orthorhombic Rb4Hf2O2F10 (Pnnm) by the Bethe-Salpeter equation for an X-ray absorption spectrum (on r2SCAN's bands) -> O K-edge XANES first-peak cross section (BSE) 5.99 Mb
orthorhombic TaOF3 (Immm) by the Bethe-Salpeter equation for an X-ray absorption spectrum (on r2SCAN's bands) -> O K-edge XANES first-peak cross section (BSE) 1.95 Mb
Na2(H2O2)(PF6)2 (P-1) by the Bethe-Salpeter equation for an X-ray absorption spectrum (on r2SCAN's bands) -> O K-edge XANES first-peak cross section (BSE) 6.08 Mb
triclinic CuNOF4 (P-1) by the Bethe-Salpeter equation for an X-ray absorption spectrum (on r2SCAN's bands) -> O K-edge XANES first-peak cross section (BSE) 9.41 Mb
monoclinic WCsOF6 (Cm), element: O by the Bethe-Salpeter equation for an X-ray absorption spectrum (on r2SCAN's bands) -> O K-edge XANES first-peak cross section (BSE) 6.10 Mb